Computed values

Task: estimate the r2SCAN+rVV10 result for ordered CdIn<sub>3</sub>SnAs<sub>0.5</sub>P<sub>4.5</sub> (#1).
Answer: ρ 4.88 g cm⁻³, energy relative to competing phases 4 meV per atom and cohesive energy per atom 3.30 eV per atom

Task: estimate the DFT-r2SCAN result for Ca<sub>2</sub>Cu<sub>3</sub>Zn<sub>8</sub>Al<sub>6</sub> (#63).
Answer: total magnetic moment per atom 0.0 Bohr magnetons per atom

Q: What does r2SCAN+rVV10 give for Zn4Ge3Se10 (I-42d)?
A: The ΔH<sub>f</sub> is -0.5 eV per atom.

Q: What does DFT-r2SCAN give for CdBi<sub>2</sub>O (#10)?
A: The total magnetic moment per atom is 0.0 Bohr magnetons per atom.

Q: What does DFT-r2SCAN give for the (0001) surface of Sr4Re6O19 (P-3m1)?
A: The electron work function is 5.1 eV.

Q: What does DFT-PBEsol give for a ThPt<sub>4</sub>Si(11-23) slab (#191)?
A: The γ<sub>surf</sub> is 1.6 J m⁻².

Task: estimate the DFT-r2SCAN result for MgCo (#227).
Answer: ρ 4.54 g cm⁻³, energy relative to competing phases 42 meV per atom, cohesive energy per atom 3.18 eV per atom and electronic density of states at the Fermi level N(E<sub>F</sub>) 0.75 per eV per atom

Q: What does DFT-HSE06 give for PbPoSe<sub>3</sub> (#160) (remark: without spin-orbit coupling)?
A: The calculated band-gap energy is 0.1 eV.

Q: What does r2SCAN+U give for CoAuO<sub>2</sub> (#166) (temperature: 300)?
A: The lattice thermal conductivity along the most conductive direction at 300 K (BTE, r2SCAN+U) is 86.03 W m-1 K-1, the average lattice thermal conductivity of the isotopically pure crystal at 300 K (BTE, r2SCAN+U) is 72.91 W m-1 K-1, the Γ<sub>4ph</sub>/Γ<sub>total</sub> of heat-carrying phonons at 300 K (r2SCAN+U, BTE) is 9.6 %, the Λ<sub>50</sub> (r2SCAN+U phonon BTE, 300 K) is 99.8 nm, the lattice thermal conductivity along the a axis at 300 K from the Boltzmann transport equation with r2SCAN+U is 86.03 W m-1 K-1 and the r2SCAN+U phonon thermal conductivity in the b direction at 300 K from the Boltzmann transport equation is 86.03 W m-1 K-1.

Task: estimate the DFT-r2SCAN result for Au<sub>5</sub>Si<sub>3</sub> (#65).
Answer: average volume per atom 19 A^3/atom

Q: What does r2SCAN+U give for SrCu10O6 (Pnna)?
A: The ρ is 5.72 g cm⁻³ and the energy relative to competing phases is 23 meV per atom.

Task: estimate the DFT-r2SCAN result for Ni2MnSeS2 (P63/mmc).
Answer: ΔH<sub>f</sub> -0.6 eV per atom

Q: What does r2SCAN, for the best-conducting or the mean polarisation give for Cu<sub>2</sub>Ge (#189) (remark: above a zero of ε1 at 3.10 eV that is too damped to count)?
A: The lowest plasmon energy (best-conducting or mean polarization) is 16.03 eV.

Q: What does DFT-PBEsol give for Sc<sub>3</sub>GaO (#221)?
A: The average volume per atom is 16 A^3/atom.

Q: What does r2SCAN+U give for NiFeF<sub>4</sub> (#65) (temperature: 300) (remark: without scattering by spins)?
A: The lattice thermal conductivity along the most conductive direction at 300 K (BTE, r2SCAN+U) is 13.23 W m-1 K-1, the average lattice thermal conductivity of the isotopically pure crystal at 300 K (BTE, r2SCAN+U) is 9.53 W m-1 K-1, the lattice thermal conductivity along the a axis at 300 K from the Boltzmann transport equation with r2SCAN+U is 7.28 W m-1 K-1, the r2SCAN+U phonon thermal conductivity in the b direction at 300 K from the Boltzmann transport equation is 7.94 W m-1 K-1 and the c-axis lattice thermal conductivity at 300 K from the Boltzmann transport equation with r2SCAN+U is 13.23 W m-1 K-1.

Q: What does DFT-r2SCAN give for Nb6AlSn (Pm-3)?
A: The average volume per atom is 18 A^3/atom.

Task: estimate the DFT-r2SCAN result for Li<sub>3</sub>MgSi<sub>4</sub> (#76).
Answer: average volume per atom 16 A^3/atom

Task: estimate the DFT-r2SCAN result for Cu<sub>3</sub>Al (#194).
Answer: elastic shear modulus 55 GPa and Young's modulus 147 GPa
In experiments on Cu3Al (bcc, Im-3m), the Young's modulus is 81.4 GPa (polycrystal, 873 K).

Q: What does DFT-HSE06 give for CdCN<sub>2</sub> (#194)?
A: The calculated smallest direct band-gap energy E<sub>g</sub>,dir is 3.41 eV and the calculated electronic band gap E<sub>g</sub> with SOC included is 3.38 eV.

Q: What does DFT-r2SCAN give for melanotekite (Pb<sub>2</sub>Fe<sub>2</sub>Si<sub>2</sub>O<sub>9</sub>) (element: O)?
A: The average O 1s screening shift is 1.57 eV.

Task: estimate the r2SCAN+rVV10 result for LiIn<sub>2</sub>GeSb (#160).
Answer: ΔH<sub>f</sub> -0.3 eV per atom

Task: estimate the DFT-r2SCAN result for Ge<sub>3</sub>N<sub>4</sub> (#220).
Answer: ΔH<sub>f</sub> -0.1 eV per atom
As measured, Ge3N4 (phase not stated) has a formation enthalpy of -65.27 kJ/mol (298 K).

Q: What does DFT-r2SCAN give for ZnTiN2 (I-42d) (temperature: 300)?
A: The c-axis κ<sub>lat</sub> at 300 K from first-principles Boltzmann transport (r²SCAN) is 30.10 W m-1 K-1.

Q: What does DFT-r2SCAN give for a CaZn<sub>3</sub>O<sub>4</sub>(110) slab (#31)?
A: The γ<sub>surf</sub> is 1.0 J m⁻².

Task: estimate the r2SCAN+D3 result for InZrSe<sub>2</sub>S (#164).
Answer: ΔH<sub>f</sub> -1.2 eV per atom

Q: What does a learned potential, on a structure that the potential relaxed and DFT didn't give for NaAu<sub>2</sub>Ge<sub>2</sub> (#139)?
A: The MLIP-relaxed volume (no DFT relaxation) is 19.97 A^3/atom, the MLFF formation energy E<sub>form</sub> of the MLFF-optimised structure without DFT re-optimisation is -0.069 eV per atom and the MLP-predicted formation energy with respect to competing phases for a structure relaxed by the MLP only, without DFT is 87 meV per atom.

Q: What does DFT-r2SCAN give for ScTc2 (P63/mmc)?
A: The ΔH<sub>f</sub> is -0.3 eV per atom.

Task: estimate the DFT-r2SCAN result for Bi<sub>2</sub>Ta<sub>3</sub>S<sub>6</sub> (#193).
Answer: elastic shear modulus 29 GPa and Young's modulus 76 GPa

Task: estimate the DFT-r2SCAN result for Ca<sub>3</sub>La<sub>4</sub>Si<sub>4</sub>S<sub>5</sub> (#166).
Answer: average volume per atom 23 A^3/atom

Q: What does r2SCAN+DMFT at 600 K with a fixed double counting, paramagnetic, with an assumed rate for phonons give for Ti<sub>4</sub>Fe<sub>5</sub>Sb<sub>4</sub> (#215) (double counting: fixed, bands: r2scan, kelvin: 600) (remark: with mostly assumed scattering)?
A: The ρ<sub>DMFT</sub>(600 K) is 183 μΩ cm.

Task: estimate the DFT-r2SCAN result for Pd<sub>2</sub>Cu<sub>11</sub>Zn<sub>7</sub> (#139).
Answer: ΔH<sub>f</sub> -0.2 eV per atom

Task: estimate the DFT-r2SCAN result for RbSb<sub>2</sub> (#12).
Answer: calculated band-gap energy 0.5 eV